Simulation summary

Compound, Space group, Case, measured, Method, Result
Cu2 Mn1, Pnma, +1.5% uniaxial strain along [100], -, DFT (PBE), lattice constant a 5.302 Å; unit-cell parameter b 3.619 Å; cell length c 7.905 Å; ρ 7.972 g/cm³; mean distance to the closest neighbouring atom 2.557 Å; d_min(Mn–first shell) 2.524 Å
BiSbSe2Te, R3m, "+2.4% biaxial strain in the (0001) plane, other dimensions held", -, DFT-LDA, minimum optical phonon frequency ω_min at the Γ point (imaginary modes negative) 47.79 cm⁻¹
VSnSe4, P-3m1, -, -, WC, magnetic moment 0.19 Bohr magnetons per atom
β-Fe₂Ge, -, -, -, revTPSS, magnetic moment 1.31 Bohr magnetons per atom
Co1 Fe2 Ga1, P4/mmm, -, -, DFT (PBE), ρ 8.296 g/cm³; mean distance to the closest neighbouring atom 2.534 Å; lattice constant a 3.583 Å; cell length c 3.747 Å; mean bond length between the Ga site and its 12 nearest neighbours 2.573 Å
O8 Si3 Sn1, C2/m, +2% biaxial strain in the (010) plane, -, WC, theoretical E_g (direct) 2.896 eV
Se8 Sn3 Zr1, P3̄m1, "+3% uniaxial strain along [1-100], other dimensions held", -, PBE+D3(BJ), strain energy E_s 5.908 meV atom⁻¹; σ_uniaxial (tensile > 0) 2.610 GPa
cubic Laves phase CaAl₂, -, -, bulk modulus 47 GPa, MACE-MPA-0 (machine-learned potential), incompressibility 57 GPa
Co1 Fe1 Ni1, P3m1, -1% uniaxial strain along [0001], -, MACE-MPA-0 (machine-learned potential), atomic volume 11.3 Å^3/atom
Ge1 In1 O7 Sc1 Si1, C2, C2 order with 0% unlike pairs, -, DFT (PBE), energy relative to the ordered P1 structure -0.393 meV atom⁻¹
Al2 C4 Mo3 Ti3, P3̄m1, -, -, PET-MAD-S 1.6 (machine-learned potential), elastic stiffness constant C44 133.4 GPa; ν (Hill average) 0.229; polycrystalline longitudinal elastic wave velocity v_l 7.154 km/s; shear sound speed (polycrystalline) 4.239 km/s; Θ_D (elastic) 603.6 K
Mn1 Se1, Cmc2₁, -, Mn1 Se1 (Fm-3m): density 5.45 g/cm³, DFT (PBEsol), lattice constant a 4.056 Å; unit-cell parameter b 6.820 Å; cell length c 6.680 Å; ρ 4.813 g/cm³; mean distance to the closest neighbouring atom 2.458 Å; d_min(Se–first shell) 2.458 Å
Bi2 Fe1 O6 Ru1, C2/m, -, -, HSE06 hybrid DFT, maximum local spin moment 4.213 μB
S2 Sn1, I4/m, +1.5% uniaxial strain along [001], -, DFT-LDA, atomic volume 26.6 Å^3/atom
B10 Ni14 Sr5, Fmmm, -, -, DFT (PBE), lattice constant a 5.263 Å; unit-cell parameter b 9.381 Å; cell length c 28.42 Å
As1 Nb2 P1, Pc, +1.5% biaxial strain in the (001) plane, -, DFT (PBEsol), longest As–neighbour distance in the first coordination sphere 2.654 Å; ε_zz (z normal to the (001) plane) -1.527 %